monoclinic ZrO2 (P21/c), Cl on O's site next to a vacancy of O, charge +1, on the O site with 3 Zr at 2.05 to 2.16 Å; r²SCAN; q_Bader(O) for one atom 3.9 Å from the defect center: -1.31 e; q_Bader(O) for one atom 4.0 Å from the defect center: -1.34 e; q_Bader(O) for one atom 4.2 Å from the defect center: -1.33 e; q_Bader(O) for one atom 4.3 Å from the defect center: -1.31 e; q_Bader(O) for one atom 4.8 Å from the defect center: -1.34 e
monoclinic HfO2 (No. 14), Cu_i-In_Hf pair, charge state 0; r²SCAN; q_Bader(O) for one atom 5.7 Å from the defect center: -1.35 e